Calculated properties

Al at the Σ17 (530)[001] symmetric tilt boundary in bcc Mo, 0.87 nm² per solute atom by PBEsol (remark: only its sign in r2SCAN was checked against measurements) -> change in ideal work of separation per segregant atom, Rice-Wang thermodynamic model, segregant at its most favourable site on either fracture surface (negative if embrittling) -1.11 eV
S at the Σ7 (321)[-111] symmetric tilt grain boundary in fcc Cu, one solute atom per 0.96 nm² by RPBE (remark: only its sign in r2SCAN was checked against measurements) -> solute-induced change in the work of separation per solute atom in the Rice-Wang model, solute staying where cleavage leaves it (negative = embrittling) -1.26 eV